DFT results

1. SrCaNb₂O₆ (I-42m): MACE-MPA-0 (machine-learned potential) E_form -2.89 eV atom⁻¹
2. pyrite-type RuS₂ (Pa-3): MACE-MPA-0 (machine-learned potential) E_form -0.56 eV atom⁻¹ [measured: formation enthalpy = -206 kJ/mol (298 K)]
3. ZnP₂ (Pna2₁): MACE-MPA-0 (machine-learned potential) E_form -0.26 eV atom⁻¹ [measured: ZnP2 (phase not stated): formation enthalpy = -101.7 kJ/mol (298 K)]
4. Cs₄SnPb₃Br₁₂ (I4/m): TPSS (remark: doubtful: it includes the strain energy of another functional's geometry) E_form -1.39 eV atom⁻¹
5. Cu₂AlGaSeTe₃ (Cm): BLYP+D3 (remark: doubtful: it includes the strain energy of another functional's geometry) E_form -0.37 eV atom⁻¹
6. Ca₂ZnNBi (P2₁/m): DFT-PBEsol E_form -0.73 eV atom⁻¹
7. SnZnS₂ (Cm): r2SCAN+D3(BJ) E_form -0.62 eV atom⁻¹
8. CoRh3Pt2Al8 (Cm): r2SCAN+rVV10 E_form -0.88 eV atom⁻¹